Calculated properties

At the optB88-vdW//rev-vdW-DF2 level, the Mo(NH2)F3(a) + H(a) → Mo(NH2)F2(a) + HF(a) step on a β-Mo2N(001) slab with both Mo and N in the terminating layer (remark: this method puts whole depositions too far uphill) shows an energy change of the surface reaction, each species adsorbed on its own of 1.86 eV.
At the DFT (r2SCAN) level, an In atom (with a share of the trapped electrons; neighbours O at 2.13, 2.18, 2.19 and 2.32 Å; nearest metal In at 2.72 Å; 3.2 Å from the defect) at interstitial H (charge -1; as a hydroxyl; nearest metals Zn at 2.4 Å, Ga at 2.5 Å, Zn at 3.0 Å, In at 3.2 Å and Ga at 3.3 Å) in amorphous 4:2:3 indium-gallium-zinc oxide (remark: a learned potential made the glass; it may ionize in a larger cell; metals trap two of the electrons, and in HSE06 such forms are almost never as stable as charge +1; includes a lasting rearrangement of the glass) shows a gain ΔN_s in sphere-integrated s-state occupation, referenced to the same atom in the defect-free system of 0.17.
At the DD-PBE0 on HSE06 geometries level, interstitial zirconium (Zr_{i}) in Si (charge +2, spin 1, about C3v symmetry, nucleus: Si with 4 Si at 2.32 to 2.46 Å and 1 Zr at 2.57 Å, 2.57 Å from the atom with the most spin) (remark: the isotropic part lacks core polarization) shows an isotropic HFCC of ²⁹Si of 4.73 MHz and an axial spin-dipolar term b of the ²⁹Si A-tensor (A∥ = a_iso + 2b) of 1.07 MHz.
According to ωB97M-V/SMD//B3LYP-D4 with no outer waters, [TaOF2(OH)3]2− in water (oct., spin mult. 1) has a Ta IAO atomic charge of 1.92 e, a mean q_IAO per F ligand of -0.68 e, an average IAO charge per hydroxide ligand of -0.55 e, an oxo ligand charge (IAO) of -0.92 e and an IAO charge on the most positive H of 0.383 e.
At the PBE0-D3(BJ)//ωB97X-D3(BJ) level, e + AgCl(NH3) → NH3 + AgCl+ + 2e (dissociative ionization, gas phase) (remark: not checked against measurements) shows a thermodynamic threshold (T = 0 K) of 11.15 eV.
According to B2GP-PLYP-D3(BJ)//ωB97X-D3(BJ), gaseous Ni(EtCp)2 (name: bis(ethylcyclopentadienyl)nickel) (remark: this method's mean absolute error is over its lab check's limit; spin-contaminated) has an adiabatic ionisation energy of 6.10 eV.
According to scalar-relativistic PBE0, a pair of neutral Mg and Ir atoms in vacuum (lowest-lying state found, unrestricted orbitals) (remark: unlike r2SCAN's) has a net number of unpaired electrons at 2.2 Å of 1.
At the LAK on r2SCAN geometries level, an O atom (neighbours Ga at 1.87 Å (which has 4 O), In at 2.15 Å (5 O), In at 2.18 Å (6 O); 2.6 Å from the defect) at an O vacancy (charge +2; the missing O was bonded to 1 In and 2 Ga; nearest metals Ga at 2.2 Å, In at 2.3 Å, Ga at 2.4 Å, Ga at 3.4 Å and Zn at 3.5 Å) in amorphous 2:3:1 indium-gallium-zinc oxide (remark: such values missed their lab check; a learned potential made the glass) shows a nuclear quadrupole coupling constant C_Q of ¹⁷O of 4.77 MHz and an asymmetry parameter of the nuclear quadrupole interaction of 0.82.
According to ωB97M-V/SMD//B3LYP-D4 with no outer waters, the reaction of [Hf(OH)4(H2O)2] with CH4N2O in water to give [Hf(CH4N2O)(OH)4(H2O)] and H2O (ligand, in any protonation state: urea) (remark: not checked against measurements, and ωB97M-V/SMD's mean absolute error on binding constants is 8.1 log units) has a log_10 K (25 °C) of 1.9 and a Δ_rG° at 25 °C of -11.0 kJ/mol.
At the DFT (r2SCAN) level, Si migration by the interstitial mechanism in V2AlC [P63/mmc] shows a local magnetic moment on Si in the most stable configuration of 0.0 μ_B, a relaxation volume in the lowest-energy state of 12.9 Å^3, a shortest Si–Al interatomic distance in the most stable configuration of 2.24 Å and a shortest Si–V interatomic distance in the most stable configuration of 2.64 Å.
At the rev-vdW-DF2//r2SCAN+rVV10 level, the removal of one surface atom as ZnF2(g) on initially bare amorphous InGaZnO4, after adsorbing 7.7 HF per nm² (1.16 nm² cell) (remark: not checked against measurements; a rebuilt layer, which a real surface needn't reach; an upper bound; one patch of a glass that a learned potential made) shows a removal energy of the most easily removed site found, with surface species providing any ligands of 3.03 eV.
At the DFT (r2SCAN) level, carbon at the Σ11 [1-10](332) symmetrical tilt grain boundary in body-centered cubic molybdenum (GB solute coverage = 1.07 atoms nm⁻²) (remark: this method missed its lab check) shows a min. E_seg, E(most stable segregation site) − E(most stable site in bulk Mo) of -2.14 eV.
According to r2SCAN+rVV10, hydroxylated wurtzite ZnO(0001) with 5.6 nm⁻² bridging OH, dosed to an adsorbed HCl coverage of 7.4 nm⁻² (A = 1.08 nm² per surface cell) (remark: a rebuilt layer, which a real surface needn't reach; from a provisional projection; the polar slab has an unscreened field) has a mean ICOHP in the unmodified structure for the back bonds to Zn that remain intact when surface O binds 1 added H and is lifted of -2.05 eV and a mean ICOHP per surviving O–Zn back bond on the modified surface (lifted surface O bonded to 1 of the added H atoms) of -2.06 eV.
According to PBE0-D3(BJ)/SMD//B3LYP-D4, HF-mediated Si–N bond cleavage in the Si(NH2)2(OH)-N(SiH3)2 cluster model of SiN_x in water (3 additional explicit waters, etchant concentration 1 mol/L, associative mechanism, alternative to the lowest-energy path located) (remark: this method missed its lab check; ωB97M-V's Si-N barriers are far below those from measured etch rates) has a largest free energy barrier at 25 °C measured from the reactants or any preceding minimum of 82.2 kJ/mol.
At the B2GP-PLYP-D3(BJ)//ωB97X-D3(BJ) level, the electron-induced loss of a singly charged chlorine cation from gas-phase BOCl leaving neutral BO and 2 free electrons (remark: not checked against measurements) shows a thermodynamic threshold (T = 0 K) of 17.99 eV.
According to scalar-relativistic Hartree-Fock, a pair of neutral Xe and Hf atoms in vacuum (lowest electronic state found, relative to the separated-atom limit) (remark: not checked against measurements; lacks spin-orbit coupling, which matters here) has a V(r = 2 Å) of 10.17 eV, a V(r = 2.2 Å) of 5.557 eV, a V(r = 2.4 Å) of 3.143 eV, a V(r = 2.6 Å) of 1.887 eV, a V(r = 2.8 Å) of 1.215 eV and a V(r = 3 Å) of 0.829 eV.
According to transition-state theory on r2SCAN+rVV10, the reaction Mg-O + HF → Mg-F + H-O of one molecule with one Mg-O bond in amorphous MgSiO3 (at one 3.05 Å bond picked as typical, with the attacked Mg bonded to 5 O, and the leaving O to 2 Si at angles of 77° and 149° to the bond) (remark: not checked against measurements; a learned potential made the glass; other bonds change too; the attacked bond doesn't fully break; no tunnelling or back reaction) has a log10 prefactor (s⁻¹, incl. ZPE term, 25 °C) of 12.6, a log10 prefactor (s⁻¹, incl. ZPE term, 400 °C) of 12.9 and a log10 prefactor (s⁻¹, incl. ZPE term, 900 °C) of 13.1.
At the r2SCAN + one-dimensional multiphonon theory with HSE06 coupling level, Cr on In's site in bixbyite In2O3 [Ia-3] (on the In site with 6 O neighbours at a mean 2.19 Å, net spin 2 μB at charge +1 and 3 μB at charge 0, in a metastable form at charge 0) (remark: other routes probably dominate; such values missed their lab check badly, and real capture can be far faster) shows an electron-capture cross section of the +1 charge state at 300 K, direct multiphonon process of 5.3e-18 cm².
According to harmonic transition-state theory on r2SCAN+rVV10//rev-vdW-DF2, dissociation of adsorbed SiFN(CH3)2 into SiN(CH3)2* and F* on Si-terminated NiSi2(111) (remark: the same calculation in rev-vdW-DF2 missed its lab check on barriers) has a log10(k_f/s⁻¹) at 200 °C of 1.9, a log10(k_f/s⁻¹) at 300 °C of 4.1, a log10(k_f/s⁻¹) at 400 °C of 5.6 and a log10 of the site-normalized backward rate constant in s⁻¹ at unit coverages, 300 °C of 2.5.
According to HSE06 on r2SCAN geometries, glide on (111) with slip vector 1/2[1-10] in cubic InP [F-43m] (glide-type plane, not shuffle) (remark: not checked against measurements; the cell has little or no gap) has an unstable SFE with both in-plane and out-of-plane relaxation of 1111 mJ/m².
At the HSE06-D3(BJ)//r2SCAN+rVV10 with a ωB97M-V cluster correction level, the reaction Ge2H6(g) → GeH3* + GeH3* (dissociative adsorption; GeH3 goes to the Sn atom and GeH3 to the Ge atom) at the two atoms of one dimer (bare Ge and bare Sn) on otherwise H-covered Ge(001)-2×1 (2.56 nm² cell) (remark: not checked against measurements) shows an energy of adsorption before reaction, with negative values for bound states of -0.67 eV.
According to PBEsol ΔSCF on r2SCAN geometries, a cadmium dopant on a zirconium site (Cd_{Zr}) in monoclinic ZrO2 (charge -2, atom: Zr with 7 O at 1.96 to 2.31 Å, 3.9 Å from the defect) (remark: such values missed their lab check, which had only other elements) has a change in zirconium 3d binding energy from its perfect-crystal value of -0.52 eV.
At the transition-state theory on ωB97M-V//r2SCAN+rVV10 level, aniline adsorbed on hydroxylated SiO2(101) in the α-cristobalite phase with 4.9 single (Q³) silanol sites per nm² (slab cell with a surface area of 1.63 nm²) (remark: not checked against measurements) shows an Arrhenius E_a for molecular desorption at 250 °C of 0.74 eV, a decadic logarithm of the molecular desorption rate constant in s⁻¹ at 150 °C of 8.5, a decadic logarithm of the molecular desorption rate constant in s⁻¹ at 250 °C of 10.2, a decadic logarithm of the molecular desorption rate constant in s⁻¹ at 350 °C of 11.4 and a decadic logarithm of the molecular desorption rate constant in s⁻¹ at 450 °C of 12.2.
According to DFT (r2SCAN), an O atom (bonded to 1 In, 1 Ga and 2 Zn; 3.37 Å from the defect) at an O vacancy (charge 0; the missing O was bonded to 2 Ga and 1 Zn; nearest metals Ga at 1.5 Å, Ga at 1.6 Å, Zn at 2.1 Å, Zn at 3.4 Å and Ga at 3.5 Å) in amorphous 1:2:1 indium-gallium-zinc oxide (remark: not checked against measurements; a learned potential made the glass; with the core hole its sign may differ) has an initial-state O 1s core-level binding energy shift relative to the O average in the defect-free film of 0.17 eV and a defect-induced initial-state shift in the O 1s binding energy of the same atom of 0.07 eV.